Computed values

Compound; Symmetry; System; Method; Result
Ag3SbTe4; C2/m; -; HSE06 hybrid DFT; electronic density of states near the Fermi level (within about 0.2 eV) 0.351 states/eV per atom
Ti5Pd; P4/mmm; uniaxial strain ∥ [001]: +1.6%; DFT-LDA; electronic density of states near the Fermi level (within about 0.2 eV) 1.304 states/eV per atom
ordered BaCuP0.5As0.5; P-6m2; (10-10)-plane biaxial strain: +3%; r2SCAN meta-GGA; "electronic density of states near the Fermi level (within about 0.2 eV) 0.129 states/eV per atom; average of the two in-plane principal stresses (tension taken as positive) 3.319 GPa"
Co3Si; Fm-3m; -; HSE06 hybrid DFT; "electronic density of states near the Fermi level (within about 0.2 eV) 0.366 states/eV per atom; spin polarization around the Fermi energy -32.93 %; largest atomic spin magnetic moment 1.978 μB"